ordered Hf0.75Zr0.25CoNiIn (No. 215)
functional: r²SCAN
formation energy per atom: -0.38 eV/atom

Sc5Te8 (No. 12), Se_Te center (site 2 of 3), 1 in 16
functional: LAK
remark: doubtful: it includes the strain energy of another functional's geometry
substitution energy E_sub: -0.84 eV

NiAs-type cobalt monosulfide(10-10) slab, 11.4 Å film
functional: rev-vdW-DF2
calculated E_gap: 0.00 eV

Zn2Cd2KAs3(11-20) slab (No. 166), 6.3 Å film
functional: HSE
VBM depth below vacuum: 4.67 eV

Mg4Al3GaTe4Se6 (Cm)
functional: PET-OMAD-S+D3(BJ) (machine-learned potential)
formation energy per atom: -0.71 eV/atom

A15 PtMo3, Si_Pt center, 1 in 8
functional: r²SCAN+SOC
substitution energy E_sub: -0.94 eV

GaCoFeSi (No. 216), neutral V_Ga center, 32-atom cell
functional: HSE
DOS near EF (about ±0.4 eV): 0.124 states/eV per atom

MgCd3S4 (P-43m)
functional: r²SCAN
cell volume per atom: 24.7 Å³/atom

InSc2C (No. 166), Sn_In center, 1 in 7
functional: r²SCAN
a: 3.355 angstrom
lattice constant c: 22.86 angstrom
average distance from the impurity site to the 12 nearest atoms: 3.295 angstrom
ΔV_atom/V_atom: -0.180 %

CuRu6Ta5(001) slab (No. 71), 19.7 Å film
functional: rev-vdW-DF2
remark: doubtful: it includes the strain energy of another functional's geometry
E_surf: 2.74 J/m²

IrTiGe (No. 190), Ga_Ge center, 1 in 12
functional: SCAN+rVV10
remark: doubtful: the average over energy may be far from the value at the Fermi level itself, and can even change the other way
DOS near EF (about ±0.4 eV): 0.385 states/eV per atom

La2W3O12 (C2/c)
functional: AM05
calculated largest energy gap near the Fermi level: 3.877 eV
calculated energy gap between occupied and unoccupied states: 3.877 eV

Li2KAs (No. 166)
functional: HISS
calculated E_gap: 1.34 eV

SrGeP2O8 (No. 15), neutral V_P center, 48-atom cell
functional: r²SCAN
total magnetic moment per cell: 1 μB
maximum site-projected spin moment: 0.636 μB

ordered CdS0.5Se0.5 (No. 59), neutral S_Se center, 32-atom cell, from the pure elements
functional: r²SCAN
ΔEf: -0.16 eV

W2Zr3 (No. 69)
functional: r²SCAN
DOS near EF (about ±0.4 eV): 1.319 states/eV per atom